Simulation summary

With HSE06, we obtain for Sb on Al's site in Ga3AlP4 (P-43m) (an ordered alloy, with the pure elements as reservoirs) (remark: not checked against measurements) a defect formation enthalpy with the Fermi energy at midgap of 3.44 eV, an equilibrium charge state for a mid-gap Fermi level of 2 e, an E_f(q = +2, EF = E_VBM) of 1.15 eV, an E_f(q = +1, EF = E_VBM) of 2.38 eV and an E_f(q = 0, EF = E_VBM) of 3.96 eV. Calculations on the point defect Bi_Mg in MgO₂Zn (Pmc2₁) (ordered alloy, chemical potentials referenced to the elemental phases) with rev-vdW-DF2 with HSE06 band edges (remark: not checked against measurements) yield a defect formation enthalpy with the Fermi energy at midgap of 3.93 eV and an equilibrium charge state for a mid-gap Fermi level of 1 e. Calculations on the point defect Cuᵢ in hexagonal BN (using elemental reference phases for the atomic chemical potentials) with HSE06 (remark: a lower state may be missing; not checked against measurements) yield a defect formation enthalpy with the Fermi energy at midgap of 3.12 eV, an equilibrium charge state for a mid-gap Fermi level of 1 e, an E_f(q = +1, EF = E_VBM) of 0.36 eV, an E_f(q = 0, EF = E_VBM) of 4.73 eV and an E_f(q = -1, EF = E_VBM) of 9.28 eV. With rev-vdW-DF2 with HSE06 band edges, we obtain for the point defect Kᵢ in B-Nb₂O₅ (using elemental reference phases for the atomic chemical potentials) (remark: a lower state may be missing; not checked against measurements) a defect formation enthalpy with the Fermi energy at midgap of -0.36 eV and an equilibrium charge state for a mid-gap Fermi level of 1 e.